Simulation summary

compound, case, functional, remark, result
melt-quenched Al2O3 thin film on MnP-type PtSi(010), "layer loading 49 atoms per square nanometre, mean of 2 model structures, 134 Å² cell in plane", PBEsol with spin–orbit coupling + Boltzmann transport, the same calculation in r2SCAN missed its lab check on pure metals; a learned potential made the layer, "non-specularity 1 − p of electron scattering (0 if specular) 0.839; direction-averaged (ρ − ρ_bulk)·d per surface of a thick film 23.30 μΩ cm nm; surface-scattering contribution to the resistivity–thickness product per surface, thick-film limit, current along [100] 21.48 μΩ cm nm; surface-scattering contribution to the resistivity–thickness product per surface, thick-film limit, current along [001] 25.12 μΩ cm nm"
"initially bare InP(110), after adsorbing 8.2 Cl per nm²", 1.47 nm² cell, HSE06//r2SCAN+rVV10, "a rebuilt layer, which a real surface needn't reach; r2SCAN+rVV10 missed its lab check on level shifts", highest occupied state of the slab's upper half relative to the vacuum level -7.00 eV; conduction band edge of the slab's upper half on the absolute (vacuum) scale -5.42 eV
pristine Co(0001), "F atom (in F4S; bonded to S; F-S 1.55 Å; one of 2 alike) of reacted SF6 (split into F4S (on Co) and 2 × F (on Co)), adsorbed at a surface density of 1.19 × 10¹⁴ per cm²", RPBE ΔSCF on r2SCAN+rVV10 geometries, "not checked against measurements; other products may be lower; a charge-transfer final state, so the main line may lie higher", "F 1s BE shift (after adding the work function of the surface without adsorbates, reference: F attached to S in SF6 vapor) -2.66 eV"
N-for-O substitution in amorphous In-Zn oxide with 1 In to every 1 Zn, "EF at the CBM, chemical potentials referenced to ½N2 and ½O2", r²SCAN, "a learned potential made the glass; not checked against measurements, and a related check on crystals missed", formation energy spread (1σ) over sites at charge +1 0.36 eV; formation energy spread (1σ) over sites at charge -1 0.17 eV